crystal, symmetry, method, remark, result
Nd5Ge3C, P-31m, r²SCAN, 4f moments left out; the magnetic order is undecided, magnetic moment 0.09 μB per atom
Al5Sb3Te3, Cm, HSE, -, computed band gap 1.72 eV
Sr2Y2Hf2O9, P-3c1, HSE, -, magnetic moment 0.00 μB per atom
TlZr3O, Cmcm, r²SCAN, -, volume 18.5 Å³ per atom